Calculated properties

According to r²SCAN+rVV10, a 3-atom bismuth nucleus on the clean InP(110) surface (energetically best mounded or standing shape) has a d_min(Bi-Bi) in the cluster of 2.85 angstrom, a minimum distance to surface P atoms of 2.58 angstrom, a net Bader charge of the cluster of 0.18 e, a Hirshfeld-partitioned net spin moment on the supported cluster of 0.6 μB and a metal–support adhesion energy of the whole cluster, with the free cluster held in its adsorbed shape (positive if bound) of 3.01 eV.

At the r²SCAN level, w-GaN:Cr with Cr at 4.17% of cation sites (no applied stress, one SQS realization with cell contents Ga₄₆Cr₂N₄₈, uniformly poled (one domain)) (remark: not checked against measurements; the gap is narrow, which makes responses unsure) shows a C11 of 331 GPa, a C12 of 156 GPa, a C13 of 99 GPa, a C33 of 382 GPa and a C44 of 91 GPa.

At the r²SCAN on HSE06 geometries level, a H interstitial defect adjacent to a H interstitial defect in cubic Y₂O₃ (space group Ia-3) (charge +1, spin 1/2, about C1 symmetry, nucleus: O with 4 Y at 2.26 to 2.32 Å and 1 H at 2.43 Å, 2.43 Å from the atom with the most spin) (remark: this charge is never the stable one; in a test radical the isotropic part was over 25% off the all-electron value) shows a ¹⁷O A_iso of -20.5 MHz and a ¹⁷O anisotropic HFCC A_aniso (A∥ = A_iso + 2A_aniso) of -12.4 MHz.

According to r²SCAN molecular dynamics, one impact of a neutral 25 eV N atom on restructured bare β-Si₃N₄(0001) surface (θ = 0°, aim point 0.1 Å from the topmost Si, impact parameter 0.10 Å to an Si 0.6 Å below the top and 1.66 Å to an N at the top, T = 0 K, depth positive below the host's top atom, negative above) (remark: one trajectory, not a mean) has a distance from the projectile to the nearest atom at 26.6 fs of 2.02 angstrom, a distance from the projectile to the nearest atom at 36.4 fs of 2.35 angstrom and a distance from the projectile to the nearest atom at 45.6 fs of 2.91 angstrom.

According to r²SCAN, an O atom (bonded to 3 In; 3.15 Å from the defect) at an O vacancy (charge +2; the missing O was bonded to 3 In; nearest metals In at 2.0 Å, In at 2.5 Å, In at 3.4 Å, In at 3.5 Å and In at 3.7 Å) in amorphous In-Zn mixed oxide with a molar In-to-Zn ratio of 2:1 (remark: not checked against measurements; a learned potential made the glass; without the cell's charged background, about 0.2 eV higher per unit of positive charge; with the core hole its sign may differ) has an initial-state O 1s core-level binding energy shift relative to the O average in the defect-free film of -0.49 eV and an initial-state ΔBE(O 1s) vs. the same atom without the defect of -0.25 eV.

At the rev-vdW-DF2 level, SiH₃Cl* → SiH₂Cl* + H* on Ni-precovered Ni/Si-terminated NiSi(111) (7.8 Ni/nm²) (simulation cell of 1.16 nm² in the surface plane) (remark: the saddle is mainly another motion than the bond's breaking) shows a TS Si···H distance (bond cleavage) of 1.76 angstrom, a ν‡ (magnitude of the imaginary frequency, fixed slab) of 205 cm-1, a total net Bader charge of the adsorbed species in the TS geometry of -0.16 e and a ZPVE correction to the forward barrier height of -0.03 eV.

According to r²SCAN ΔSCF on r²SCAN+rVV10 geometries, an F atom (bonded to Cu of the surface) of reacted HF (split into F (on Cu) and H (on O)) on Cu₂O(111) (clean surface) (coverage = 0.81/nm2) (remark: not checked against measurements; another termination may be more stable; the surface is metastable, as it has a lower form; includes a rearrangement of the slab; other products may be lower) has a F 1s core-electron binding energy shift (ΔCEBE) relative to F bound to H in an isolated HF molecule of -6.31 eV, an initial-state contribution to the F 1s core-level shift relative to F bonded to H in gas-phase HF of -1.77 eV and a F 1s core-level shift minus its initial-state part, relative to F bonded to H in gas-phase HF of -4.54 eV.

According to r²SCAN+rVV10, GaInS₂Se monolayer (α-In₂Se₃ type, S-Ga-Se-In-S bottom to top) (polar phase with the 4-coordinated metal on the bottom, coherent switching at fixed cell from the state with the 4-fold metal below and 6-fold above, s: path length over all atoms) (remark: not checked against measurements) has a middle-anion height above the mean metal plane at s = 0.34 Å of 0.27 angstrom, a middle-anion height above the mean metal plane at s = 0.68 Å of 0.24 angstrom, a middle-anion height above the mean metal plane at s = 1.02 Å of 0.19 angstrom, a middle-anion height above the mean metal plane at s = 1.36 Å of 0.13 angstrom, a middle-anion height above the mean metal plane at s = 1.71 Å of 0.06 angstrom and a middle-anion height above the mean metal plane at s = 2.04 Å of -0.01 angstrom.

At the DD-RSH-CAM level, Ba on Zn's site in zinc-blende ZnSe (space group F-43m) (remark: a charge may not be stable) shows a trap level E_t − E_v (2+/1+) of 0.46 eV, a trap depth E_c − E_t (2+/1+) of 2.63 eV, a trap level E_t − E_v (1+/0) of 0.51 eV and a trap depth E_c − E_t (1+/0) of 2.57 eV.

At the ωB97X-D3(BJ) level, a reaction intermediate along the gas-phase insertion pathway from YCl₃ and SiF₂ to Y(SiClF₂)Cl₂ (singlet, not on the pathway, new bonds present alongside those to be cleaved) shows an entropy change from the isolated reactants at 298 K and 1 bar of -162.2 J/(mol K), an Y–F distance for the extra bond between the two reactants of 2.40 angstrom, a MBO of the extra Y–F bond between the two reactants of 0.23 and a total Hirshfeld charge of the reactant 1 fragment of 0.00 e.

At the optB86b-vdW level, a 6-layer MoS₂ stack with AbA CaC AbA BcB CaC AbA stacking (stacking listed bottom to top, anions in uppercase) (remark: not checked against measurements) shows an interlayer distance between the facing atomic planes of layers 1 and 2 from the bottom of 3.038 angstrom, an interlayer distance between the facing atomic planes of layers 2 and 3 from the bottom of 3.036 angstrom, an interlayer distance between the facing atomic planes of layers 3 and 4 from the bottom of 3.035 angstrom, an interlayer distance between the facing atomic planes of layers 4 and 5 from the bottom of 3.035 angstrom and an interlayer distance between the facing atomic planes of layers 5 and 6 from the bottom of 3.037 angstrom.

According to DD-PBE0 on HSE06 geometries, interstitial Ta in alpha-Al2O3 (space group R-3c) (charge +2, spin 1/2, about Ci symmetry, nucleus: Al with 6 O at 1.80 to 2.01 Å, 2.9 Å from the atom with the most spin, mean of 2 alike) (remark: this charge is never the stable one) has a net unpaired spin inside the atomic Voronoi polyhedron of 0.005 electrons.